First-principles data

[r²SCAN with a full core hole] amorphous Ga-Zn oxide (Ga:Zn = 1:2), O atom (neighbours Ga at 1.87 Å (which has 4 O), Zn at 1.96 Å (4 O), Zn at 2.03 Å (4 O), Zn at 2.12 Å (4 O); 2.69 Å from the defect) at an O vacancy (charge +2; the missing O was bonded to 1 Ga and 2 Zn; nearest metals Zn at 2.3 Å, Zn at 2.6 Å, Ga at 2.9 Å, Zn at 3.1 Å and Zn at 3.1 Å) (remark: such values missed their lab check; a learned potential made the glass): shift of the onset of the O K-edge absorption (relative to the same atom without the defect) = 0.22 eV, shift of the centroid of the O K-edge absorption (relative to the same atom without the defect) = 0.01 eV